DFT results

formula, space group, system, method, result, experiment
Ba₄ZrSn₃O₁₂, "Im3̄m, cubic", -, GGA-PBE, average volume per atom 14.8 Å3/atom, -
Ag₂In₂SeTe₃, "C2, monoclinic", +1.2% biaxial strain in the (001) plane, GGA-PBEsol, d_max from Te to its first coordination shell 2.810 Å; lattice strain Δd/d0 of the (001) planes -1.471 %, -
CdZnGeO₄, "Pmc2₁, orthorhombic", at 4 GPa, HSE06@PBE, calculated smallest valence-to-conduction band gap at the same k-point 2.523 eV, -
Ge3Si, P-4m2, +1% uniaxial strain along [001], GGA-PBEsol, average volume per atom 22.3 Å3/atom, -
Au₂CdSiSe₄, "I4̄, tetragonal", -, PET-MAD-S 1.6 (machine-learned potential), lowest zone-center optical phonon frequency (negative if imaginary) -37.94 cm-1, -
Au, Fm-3m, -, GGA-PBEsol, average DOS within approximately ±0.2 eV of the Fermi level 0.284 states/eV per atom; ⟨vF⟩ 13.37 10⁵ m/s; melting point 1069 K, melting point = 1340 K
lanthanum indium oxide (LaInO₃), "R3̄c, rhombohedral", -, GGA-PBEsol, ΔHf -2.57 eV atom⁻¹, -
In₂GaN₃, "Imm2, orthorhombic", -, GGA-PBEsol, average volume per atom 14.0 Å3/atom, -